{"formula": "baddeleyite-type HfO2", "case": "Na incorporated on the Hf sublattice (Na_{Hf}), M_tot = 1 μ_B at q = 0, M_tot = 0 μ_B at q = -1, metastable state at q = -1", "xc": "HISS", "remark": "such values missed their lab check", "ΔE_rel at q = 0, initial geometry q = -1 [eV]": 1.67, "ΔE_rel at q = -1, initial geometry q = 0 [eV]": 1.89}
{"formula": "Ru(acac)3 adsorbed on bare Ru(0001)", "case": "coverage 0.63 per nm², intact", "xc": "vdW-DF2", "remark": "the same calculation in r2SCAN+rVV10 missed its lab check; partly dissociated, with a bond stretched by over 18%", "E_ads (negative for stable adsorption) [eV]": -1.59}
{"formula": "the reaction CH2CCHCCH2* → CH2CCHCCH* + H* on Al/Ni-terminated NiAl(110)", "xc": "r²SCAN+rVV10//rev-vdW-DF2", "remark": "not checked against measurements", "reaction energy at infinite separation of the adsorbed species [eV]": 0.14}
{"formula": "alpha-quartz SiO2", "sg": "P3221", "case": "interstitial H next to interstitial O, net spin 1 μB at charge 0 and 0 μB at charge -1, in a metastable form at charge 0", "xc": "r2SCAN", "remark": "such energies were too low in their lab check", "vertical photoluminescence energy for electron capture at charge 0 [eV]": 2.64, "vertical photoionisation energy for electron release from charge state -1 [eV]": 6.01, "vertical emission energy for radiative capture of a hole by the defect in charge state -1 [eV]": 0.59, "E_abs for hole photoemission to the valence band from q = 0 (vertical) [eV]": 3.96}
{"formula": "uncoated AlN(10-10) substrate", "case": "ordered monolayer of the thiol C12H26S (R-SH → RS* + H*, R = dodecyl, H* on a surface anion), areal density 2.59 nm⁻², 2-molecule supercell", "xc": "BEEF-vdW on rev-vdW-DF2 geometries", "remark": "this kind of calculation missed its lab check; such changes were mostly too negative", "ΔWF upon coating (vacuum-level offset, band bending not included) [eV]": -0.61}
{"formula": "interstitial hydrogen in low-density amorphous InGaZnO4 (4.75 g/cm³)", "case": "E_F = E_CBM, μ = ½E(H2)", "xc": "r2SCAN", "remark": "a learned potential made the glass; the activation energy is too high, to judge by measurements", "inter-sample standard deviation of the lowest formation energy plus the long-range migration barrier, charge state +1 [eV]": 0.10}
{"formula": "clean Mo(110)", "case": "ethanol adsorbed, 1.12 nm² periodic slab model", "xc": "RPBE//r²SCAN+rVV10", "remark": "not checked against measurements", "adsorption energy for molecular (undissociated) adsorption, negative if favorable [eV]": -0.14}
{"formula": "amorphous mixed oxide of indium, gallium and zinc in the atomic proportions 2:1:1", "case": "O atom (bonded to 1 In, 1 Ga and 1 Zn; 2.92 Å from the defect) at interstitial H (charge +1; as a hydroxyl; nearest metals Zn at 2.5 Å, In at 2.5 Å, In at 2.6 Å, Ga at 2.7 Å and In at 3.1 Å)", "xc": "HSE06 on r²SCAN geometries", "remark": "such values missed their lab check; a learned potential made the glass", "¹⁷O QCC (C_Q) [MHz]": 4.19}
{"formula": "planar-constrained hexagonal h-GaN with 16.7% of the cations replaced by Y", "case": "in-plane lattice fixed to that of wurtzite (0001) at -1% biaxial strain, one Ga40Y8N48 special quasirandom structure", "xc": "PBEsol", "remark": "not checked against measurements", "lattice parameter a [Å]": 3.254, "cell length c [Å]": 5.299}
{"formula": "Si", "sg": "Fd-3m, No. 227", "case": "ordered Bi-for-Si substitution (1 per 16 Si sites), cell formula Si15Bi, SG F-43m, charge 0, shear plane (111), shear direction [11-2], other σ_ij = 0", "xc": "r2SCAN", "bond distance r_Si–Bi (bond with the largest elongation, shear strain 17.5%) [Å]": 2.645, "bond distance r_Si–Bi (bond with the largest elongation, shear strain 21%) [Å]": 2.651, "bond distance r_Si–Bi (bond with the largest elongation, shear strain 24.5%) [Å]": 2.659, "bond distance r_Si–Bi (bond with the largest elongation, shear strain 28%) [Å]": 2.672, "bond distance r_Si–Bi (bond with the largest elongation, shear strain 31.5%) [Å]": 2.687, "bond distance r_Si–Bi (bond with the largest elongation, shear strain 35%) [Å]": 2.708}
{"formula": "4H-SiC", "case": "diffusion of the N_{C}-V_{C} complex, path: the lowest for long-range travel within one plane, charge +2", "xc": "PBEsol", "remark": "a rival form or path lies close; the pair may not be bound; the supercell may bias an open shell's anisotropy; not checked against measurements", "lowest principal value of the elastic dipole difference, saddle point minus orientation-averaged ground state (positive = expansive) [eV]": -7.4, "middle eigenvalue of ΔP = P_saddle − ⟨P_ground state⟩, with ⟨ ⟩ the average over orientations (positive for lattice expansion) [eV]": -0.6, "largest eigenvalue of ΔP_ij = P_ij(saddle) − ⟨P_ij(ground state)⟩ averaged over orientations (positive for lattice expansion) [eV]": 22.2}
{"formula": "gaseous AlI3", "case": "name: aluminium triiodide", "xc": "B2GP-PLYP-D3(BJ)//ωB97X-D3(BJ)", "vertical ionization energy [eV]": 9.40, "adiabatic IE [eV]": 9.28}
{"formula": "gaseous GeCl2(OH)2⁻", "case": "doublet, anion of: dichlorodihydroxygermane", "xc": "ωB97X-D3(BJ)", "ZPVE [eV]": 0.813, "ω_min (harmonic) [cm⁻¹]": 92, "highest ν_harm [cm⁻¹]": 3862}
{"formula": "electron-induced loss of a singly charged fluorine cation from gas-phase ZnF(OH) leaving neutral Zn(OH) and 2 free electrons", "xc": "r²SCAN-D4//ωB97X-D3(BJ)", "remark": "not checked against measurements", "0 K thermochemical threshold energy [eV]": 22.73}
{"formula": "amorphous In2O3", "case": "O atom (bonded to 4 In; 2.83 Å from the defect) at an O vacancy holding two H (charge +2; as one H on metal and a hydroxyl; the missing O was bonded to 4 In; nearest metals In at 1.9 Å, In at 2.2 Å, In at 2.3 Å, In at 2.5 Å and In at 3.7 Å)", "xc": "HSE06 on r²SCAN geometries", "remark": "such values missed their lab check; a learned potential made the glass; the sign means little, as η is near 1", "¹⁷O QCC (C_Q) [MHz]": 2.89}
{"formula": "model native oxide of W: a-WO3, 4.1 OH nm⁻²", "case": "reaction [C5H13O2Si]* + Ru(tmm)(CO)3 → [C5H13O2Si]Ru(tmm)(CO)2* + CO (Ru(tmm)(CO)3 = tricarbonyl(trimethylenemethane)ruthenium) at a full inhibitor layer of trimethoxy(propyl)silane (bound by Si(nPr)(OMe)3 + H* → SiC5H13O2* + CH4O; 2.0 per nm²), 1.46 nm² periodic slab model", "xc": "rev-vdW-DF2//r²SCAN+rVV10", "remark": "not checked against measurements; an unconfirmed saddle; one patch of a glass that a learned potential made", "apparent barrier (transition state vs. separated reactants) [eV]": 1.62, "activation energy from the adsorbed state [eV]": 2.11}
{"formula": "clean Cu(111)", "case": "reaction SiH(NMe2)3 → Si(NMe2)3* + H* (SiH(NMe2)3 = tris(dimethylamino)silane), 0.88 nm² supercell, gas pressure 10 Pa", "xc": "transition-state theory on r²SCAN+rVV10", "remark": "this method missed its lab check on sticking probabilities", "Arrhenius E_a of the reaction from the adsorbed state at 250 °C [eV]": 0.11, "base-10 logarithm of the Arrhenius A factor for reaction from the adsorbed precursor state in s⁻¹ at 250 °C": 12.8, "log10 of the forward rate constant from the adsorbed state (s⁻¹) at 250 °C": 11.7, "log10(k_−1/s⁻¹) for the reverse step at 250 °C": 7.7, "log10 of the fraction of impinging molecules that react at 250 °C": 0.0}
{"formula": "amorphous mixed oxide of indium, gallium and zinc in the atomic proportions 2:1:2", "case": "O atom (bonded to 3 In and 1 Ga; 2.83 Å from the defect) at an O vacancy holding one H (charge -1; as H on metal; the missing O was bonded to 2 In, 1 Ga and 1 Zn; nearest metals Zn at 1.9 Å, In at 2.0 Å, In at 2.5 Å, Ga at 2.6 Å and Zn at 3.2 Å)", "xc": "r2SCAN", "remark": "such values missed their lab check; a learned potential made the glass; metals trap two of the electrons, and in HSE06 such forms are almost never as stable as charge +1", "¹⁷O QCC (C_Q) [MHz]": -1.39, "η_Q": 0.23}
{"formula": "hydroxylated monoclinic ZrO2(-111), with 4.5 bridging OH per nm²", "case": "tricarbonyl(trimethylenemethane)ruthenium adsorbed on a full inhibitor layer of bis(dimethylamino)dimethylsilane (bound by SiMe2(NMe2)2 + H* → SiC4H12N* + C2H7N; 2.3 per nm²), less one molecule per cell,, 1.33 nm² cell", "xc": "transition-state theory on HSE06-D3(BJ)//r²SCAN+rVV10", "remark": "not checked against measurements; with estimated vibrations", "Arrhenius activation energy E_a,des for desorption of the intact molecule, T = 250 °C [eV]": 1.01, "log10(k_des/s⁻¹) for molecular desorption at 150 °C": 5.2, "log10(k_des/s⁻¹) for molecular desorption at 250 °C": 7.5, "log10(k_des/s⁻¹) for molecular desorption at 350 °C": 9.1}
{"formula": "a-Si3N4 with an areal density of 4.3 per nm² for NH2 and 4.3 per nm² for NH", "case": "reaction C7H5O2* + H* → PhCOOH at a full inhibitor layer of benzoic acid (bound by PhCOOH + NH2* → C7H5O2* + NH3; 4.3 per nm²), 1.16 nm² periodic slab model", "xc": "HSE06-D3(BJ)//r²SCAN+rVV10", "remark": "r2SCAN+rVV10 missed its lab check on layers' densities and losses; its edge-sharing tetrahedra may be unusually reactive; one patch of a glass that a learned potential made; the saddle may be that of another motion; the slab has a lower form", "reaction barrier [eV]": 2.50}
{"formula": "electron-impact cracking of B(SiCl3)Cl2 gas to BCl2⁺ + SiCl3 + 2e⁻", "xc": "ωB97M-V//ωB97X-D3(BJ)", "remark": "not checked against measurements", "0 K thermochemical threshold energy [eV]": 11.02}
{"formula": "amorphous In-Ga-Zn oxide (In:Ga:Zn = 4:1:1)", "case": "In atom (bonded to 6 O at 2.07 to 2.43 Å), defect-free, quenched sample 1", "xc": "r²SCAN with semicore states", "remark": "such values missed their lab check, which had only other elements; a learned potential made the glass", "QCC C_Q for In-115 [MHz]": 275}
{"formula": "gaseous ZnMe(NEtMe)", "case": "name: (ethylmethylamido)(methyl)zinc", "xc": "r²SCAN-D4//ωB97X-D3(BJ)", "remark": "not checked against measurements", "vertical ionization energy [eV]": 7.25, "adiabatic IE [eV]": 7.07}
{"formula": "C2 Re1 Y2", "sg": "Pnma, No. 62", "case": "r2SCAN-relaxed structure, b < a < c", "xc": "HSE06 + Boltzmann transport with a constant mean free path", "remark": "not checked against measurements", "transverse Lorentz-force magnetoresistance Δρ/ρ (mean over three axes, B × MFP = 100 T nm) [%]": 1.5, "transverse Lorentz-force magnetoresistance Δρ/ρ (mean over three axes, B × MFP = 1000 T nm) [%]": 34, "orbital contribution to the longitudinal magnetoresistance at Bλ = 100 T nm, averaged over x, y and z [%]": 0.67, "orbital contribution to the longitudinal magnetoresistance at Bλ = 1000 T nm, averaged over x, y and z [%]": 15}
{"formula": "gas-phase dissociation Sn(tBu)⁻ → Sn⁻ + tBu", "xc": "ωB97M-V//ωB97X-D3(BJ)", "remark": "not checked against measurements", "dissociation energy D_0 [eV]": 1.64}
{"formula": "o-Hf0.25Zr0.75O2 (Pca2₁, polar)", "case": "zero stress, one Zr24Hf8O64 special quasirandom structure (SQS)", "xc": "HSE06", "remark": "not checked against measurements", "K_VRH [GPa]": 213, "G_VRH [GPa]": 112}
{"formula": "O vacancy with added H and OH near the interface of amorphous SiO2 on amorphous InGaZnO4 (model 2)", "case": "5.7 angstroms inside the SiO2 (amorphous) from interface 1", "xc": "HISS", "remark": "one site in one model; a lower structure may be missing; not checked against measurements", "binding energy (positive if bound) relative to a free H atom and a free OH radical (charge 0 before and after) [eV]": 7.05, "binding energy (positive if bound) relative to a free H atom and a free OH radical (Fermi level at the VBM of amorphous InGaZnO4) [eV]": 2.84, "binding energy (positive if bound) relative to a free H atom and a free OH radical (Fermi level at mid-gap of amorphous InGaZnO4) [eV]": 6.40, "binding energy (positive if bound) relative to a free H atom and a free OH radical (Fermi level at the CBM of amorphous InGaZnO4) [eV]": 7.05}